1. RbK2NbO4 (I-42m): DFT (PBEsol) shear modulus (Hill average) 8.92 GPa, Young's modulus (Hill average) 24.41 GPa, elastic constant C11 52.36 GPa, elastic constant C12 25.35 GPa, elastic constant C13 29.27 GPa
2. PbHgTe2 (P4/mmm): PET-OMat-S (machine-learned potential) shear modulus (Hill average) 15.42 GPa, Young's modulus (Hill average) 41.17 GPa, energy of mixing from PbTe and HgTe in the Fm-3m structure 37.65 meV/atom, Poisson's ratio (Hill average) 0.335, longitudinal speed of sound in a polycrystal 2.710 km/s, transverse speed of sound in a polycrystal 1.350 km/s
3. Mg2AlSbO6 (R3): SevenNet-l3i5+D3(BJ) (machine-learned potential) shear modulus (Hill average) 104.5 GPa, Young's modulus (Hill average) 263.3 GPa, elastic constant C11 334.8 GPa, elastic constant C12 123.7 GPa, elastic constant C13 106.4 GPa, elastic constant C33 302.1 GPa
4. Pd2SrAs2P2 (Immm): HSE06 hybrid DFT shear modulus (Hill average) 29.36 GPa, Young's modulus (Hill average) 79.14 GPa, highest zone-centre vibration of the computed cell 439.1 cm⁻¹, Poisson's ratio (Hill average) 0.348, longitudinal speed of sound in a polycrystal 4.674 km/s, transverse speed of sound in a polycrystal 2.259 km/s
5. diantimony pentaselenide (C2/m): rev-vdW-DF2 shear modulus (Hill average) 10.71 GPa, Young's modulus (Hill average) 25.85 GPa, Poisson's ratio (Hill average) 0.206
6. Bi4Pd5Mg4 (R3m): PET-OMat-S (machine-learned potential) shear modulus (Hill average) 19.53 GPa, Young's modulus (Hill average) 53.82 GPa, elastic constant C11 103.2 GPa, elastic constant C12 66.28 GPa, elastic constant C13 54.61 GPa, elastic constant C33 105.1 GPa
7. Ta2Re4W (C2/m): PET-OMAD-S (machine-learned potential) shear modulus (Hill average) 108.0 GPa, Young's modulus (Hill average) 289.3 GPa, highest zone-centre vibration of the computed cell 201.8 cm⁻¹, energy of mixing from Ta2W5 and Ta2Re5 in the C2/m structure -37.89 meV/atom, Poisson's ratio (Hill average) 0.339, longitudinal speed of sound in a polycrystal 4.744 km/s
8. Ag4Cu4Rh (I4/mmm): MACE-MPA-0 (machine-learned potential) shear modulus (Hill average) 38.73 GPa, Young's modulus (Hill average) 104.4 GPa, elastic constant C11 185.8 GPa, elastic constant C12 58.52 GPa, elastic constant C13 98.91 GPa, elastic constant C33 146.1 GPa
9. ReRbKBr6 (F-43m): PET-OMat-S (machine-learned potential) (remark: not the ground state) shear modulus (Hill average) 4.47 GPa, Young's modulus (Hill average) 11.58 GPa, highest zone-centre vibration of the computed cell 204.9 cm⁻¹, Poisson's ratio (Hill average) 0.296, longitudinal speed of sound in a polycrystal 1.911 km/s, transverse speed of sound in a polycrystal 1.028 km/s
10. Al6NiCo (R3m): MACE-MPA-0 (machine-learned potential) shear modulus (Hill average) 39.75 GPa, Young's modulus (Hill average) 106.1 GPa, elastic constant C11 169.3 GPa, elastic constant C12 93.04 GPa, elastic constant C13 68.80 GPa, elastic constant C33 165.5 GPa
11. SnTi8GeN4O2 (Imm2): MACE-MPA-0 (machine-learned potential) shear modulus (Hill average) 93.94 GPa, Young's modulus (Hill average) 236.3 GPa, highest zone-centre vibration of the computed cell 538.5 cm⁻¹, energy of mixing from Ti4SnN2O and Ti4GeN2O in the P-6m2 structure 5.770 meV/atom, Poisson's ratio (Hill average) 0.258, longitudinal speed of sound in a polycrystal 6.955 km/s
12. AuAgBa4O4F2 (C2/m): DFT (PBEsol) shear modulus (Hill average) 11.95 GPa, Young's modulus (Hill average) 33.18 GPa, highest zone-centre vibration of the computed cell 588.4 cm⁻¹, energy of mixing from Ba2AuO2F and Ba2AgO2F in the R-3m structure 0.154 meV/atom, Poisson's ratio (Hill average) 0.388, longitudinal speed of sound in a polycrystal 3.290 km/s
13. Cu4Pt (I4/m): PET-OMAD-S (machine-learned potential) shear modulus (Hill average) 46.54 GPa, Young's modulus (Hill average) 128.2 GPa, elastic constant C11 225.9 GPa, elastic constant C12 144.0 GPa, elastic constant C13 156.2 GPa, elastic constant C33 205.3 GPa
14. CdMgTe2 (I-42d): MACE-MPA-0 (machine-learned potential) shear modulus (Hill average) 11.87 GPa, Young's modulus (Hill average) 31.76 GPa, elastic constant C11 42.14 GPa, elastic constant C12 27.95 GPa, elastic constant C13 28.11 GPa, elastic constant C33 41.29 GPa
15. Co3GaZr8 (P422): MACE-MPA-0 (machine-learned potential) shear modulus (Hill average) 25.31 GPa, Young's modulus (Hill average) 70.65 GPa, highest zone-centre vibration of the computed cell 180.8 cm⁻¹, energy of mixing from Zr2Co and Zr2Ga in the I4/mcm structure 20.66 meV/atom, Poisson's ratio (Hill average) 0.396, longitudinal speed of sound in a polycrystal 4.546 km/s
16. Al3B3As4Sb2 (P3m1): SevenNet-l3i5 (machine-learned potential) shear modulus (Hill average) 32.45 GPa, Young's modulus (Hill average) 84.13 GPa, elastic constant C11 106.6 GPa, elastic constant C12 37.29 GPa, elastic constant C13 47.72 GPa, elastic constant C33 153.7 GPa